r²SCAN gives the F_O–v_O complex in hafnon (HfSiO4) (defect charge of -1) a Bader charge on a single Si atom at 1.6 Å from the defect centre of 0.85 e, a Bader charge on a single Hf atom at 1.8 Å from the defect centre of 2.58 e, a mean Bader charge on 4 O atoms at 2.5 Å from the defect centre of -1.47 e, a mean Bader charge on 2 O atoms at 3.1 Å from the defect centre of -1.50 e, a Bader charge on a single Hf atom at 3.3 Å from the defect centre of 2.74 e and a Bader charge on a single Hf atom at 3.4 Å from the defect centre of 2.61 e.
r2SCAN+rVV10 predicts that a short-circuited Hf(0001)/Hf0.5Zr0.5O2(001)/Hf(0001) capacitor with a polar Pca2_1 film (8 cation planes thick, ordered alloy, hcp Hf strained to fit the film, abrupt single-domain model, polarization counted from cubic fluorite, polarized from bottom to top, with one O moved from the film's outermost layer into the electrode at the top interface, one per 79 Å², neutral cell) (remark: this method missed its lab check; the electrode is strained by up to 5.1%) has a film-to-electrode O transfer energy ΔE of -0.46 eV.